DFT results

## β-Ga2O3, boron-for-gallium substitution, 4i Wyckoff site, 4 O neighbours, mean distance 1.85 Å
HSE06 results
remark: the host's gap may be too narrow
donor level (+/0) above Ev: 0.88 eV
donor level (+/0) below Ec: 3.34 eV

## 3C-SiC, native silicon interstitial, 3C polytype, charge +1, spin 1/2, about Cs symmetry, nucleus: Si with 4 C at 1.85 to 1.97 Å and 1 Si at 2.48 Å, 2.48 Å from the atom with the most spin, mean of 2 alike
r2SCAN on HSE06 geometries results
remark: this charge is never the stable one; the state is in doubt
Voronoi spin population of the atom: 0.037 electrons

## alpha-Al2O3 (R-3c), rhodium at an interstitial site, net magnetization 1 μB (q = 0), 0 μB (q = -1)
r²SCAN results
offset ΔQ of the potential energy curve minima for charge states 0 and -1: 8.87 amu^½ Å
max. atomic displacement, 0/-1: 0.71 Å

## (10-14) NiCl2, reaction Ni* + 2 Cl* + Hdmae(g) → Ni vacancy + NiCl(dmae)(g) + HCl(g) (dmae = 2-dimethylaminoethoxide) at a top Ni atom (originally bonded to 5 Cl), 1.44 nm² surface cell
r2SCAN+rVV10 results
remark: this method missed its lab check on which materials etch
overall reaction energy per removed atom: 3.02 eV

## magnesium- and silicon-codoped wurtzite GaN, with 16.7% and 16.7% of cation sites occupied, respectively, (0001) film, +2% epitaxial strain, one Ga32Mg8Si8N48 SQS supercell
r²SCAN results
remark: not checked against measurements
clamped static relative permittivity perpendicular to the c axis: 10.32
εzz (static, z ∥ c) at constant strain: 10.79

## Ti3AlC(001)/monoclinic HfO2(001)/Ti3AlC(001), C atom (bonded to 6 Ti at 2.04 to 2.16 Å; 4.0 Å from the defect's centre; 2.0 Å into the electrode from the electrode's outer plane) at a C vacancy (2.0 Å into the electrode from the electrode's outer plane) in a stack
r2SCAN ΔSCF results
remark: atoms' shifts narrowly missed their lab check; one small model of the interface; the stack's own moments are left out
C 1s core-electron binding energy (CEBE) from the Fermi level, with one-line calibration to experiment: 282.05 eV
C 1s CLS vs. the average BE in the defect-free electrode interior: 0.07 eV

## gas-phase reaction HfCl(OH)3 → Hf(OH)3 + Cl
ωB97M-V//PBE0-D3(BJ) results
remark: not checked against measurements
bond dissociation enthalpy, ΔH_298: 519.0 kJ/mol
reaction Gibbs energy, ΔrG, at T = 298 K and p = 1 bar: 481 kJ/mol
reaction Gibbs energy, ΔrG, at T = 500 K and p = 1 bar: 456 kJ/mol
reaction Gibbs energy, ΔrG, at T = 700 K and p = 1 bar: 432 kJ/mol

## gaseous RhF2Cl, name: chlorodifluororhodium
ωB97M-V//ωB97X-D3(BJ) results
remark: not checked against measurements; a ground state's spin is unsure
adiabatic electron affinity (EA_a): 3.85 eV
first VDE of the corresponding monoanion: 4.14 eV

## AlAs, arsenic vacancy defect paired with a carbon-for-arsenic substitution, minimum-energy configuration at every charge state
HSE06 results
remark: not checked against measurements
ε(+2/0) − E_VBM at ΔV/V = -1.5% (hydrostatic): 0.510 eV
ε(+2/0) − E_VBM at ΔV/V = +1.5% (hydrostatic): 0.714 eV
ε(+2/0) − E_VBM at +2% (001) biaxial strain, lowest-energy orientation: 0.627 eV
thermodynamic transition level (+2/0) relative to the valence band maximum, uniaxial stress along [110] giving +1% strain, energetically preferred orientation: 0.609 eV

## tetragonal GeO2, gallium-for-germanium substitution, minimum-energy configuration at every charge state
DD-r2SCAN results
remark: the supercell may bias an open shell's anisotropy; not checked against measurements
algebraically smallest eigenvalue of Pij, the elastic dipole tensor, in the 0 charge state (positive if the crystal expands): 4.1 eV
intermediate eigenvalue of the elastic dipole tensor in charge state 0 (positive for lattice expansion): 8.1 eV
largest principal value of the elastic dipole tensor in charge state 0 (positive for lattice expansion): 9.4 eV

## amorphous multicomponent oxide with In, Ga and Zn cations in a mole ratio of 3:1:2, O atom (bonded to 2 In, 1 Ga and 1 Zn; 2.53 Å from the defect) at an O vacancy holding one H (charge +1; as H on metal; the missing O was bonded to 2 In, 1 Ga and 1 Zn; nearest metals In at 2.0 Å, In at 2.2 Å, Ga at 2.3 Å, Zn at 2.9 Å and Ga at 3.3 Å)
r²SCAN results
remark: not checked against measurements; a learned potential made the glass; without the cell's charged background, about 0.2 eV higher per unit of positive charge; with the core hole its sign may differ
initial-state ΔBE(O 1s) vs. the O mean in the defect-free film: 0.48 eV
defect-induced initial-state shift in the O 1s binding energy of the same atom: 0.15 eV

## amorphous InGaZnO4 cooled from the melt at 270 K/ps, O atom (bonded to 3 Zn at 1.87 to 1.91 Å), defect-free quenched configuration #5
HSE06 on r2SCAN geometries results
remark: such values missed their lab check; a learned potential made the glass
C_Q (e²qQ/h) of ¹⁷O: 5.07 MHz

## hexagonal YSi2, after r2SCAN structural relaxation
r2SCAN+SOC results
remark: the lattice has imaginary phonons at 295 K in one or more functionals
mean Fermi velocity vF: 8.12 ×10⁵ m/s

## amorphous gallium-zinc oxide (5:1 Ga:Zn), O atom (bonded to 3 Ga; to 2 Ga and 1 Zn without the defect; 3.12 Å from the defect) at an O vacancy (charge 0; the missing O was bonded to 3 Ga; nearest metals Ga at 1.6 Å, Ga at 1.6 Å, Ga at 2.3 Å, Ga at 3.3 Å and Ga at 3.7 Å)
r²SCAN results
remark: not checked against measurements; a learned potential made the glass; with the core hole its sign may differ
initial-state ΔBE(O 1s) vs. the O mean in the defect-free film: -0.32 eV
defect-induced initial-state shift in the O 1s binding energy of the same atom: -0.21 eV

## amorphous Si3N4 with 4.3 NH2 and 4.3 NH per nm², etch step (*N)2(*NH)SiF + HF(g) → (*N)2SiF2 + *NH2 (HF breaking the Si-N back bond (to *NH)), at the Si that starts bonded to F at 1.61, N at 1.70, N at 1.78 and N at 1.82 Å, whose 1.70 Å bond breaks, 1.16 nm² cell
rev-vdW-DF2//r2SCAN+rVV10 results
remark: not checked against measurements; one patch of a glass that a learned potential made; one site of one small amorphous model; other bonds change too; the surface is metastable, as it has a lower form
E(product) − E(separated reactants) at the best site found: 1.09 eV

## unmodified (-111) face of monoclinic-phase ZrO2, etch step *Zr + *OH + HF(g) → *Zr-F + H2O(g) (HF turning OH into H2O; once the site has reacted with 1 HF), 1.33 nm² surface cell
r2SCAN+rVV10 results
length of the newly formed Zr-F bond in the product: 2.15 Å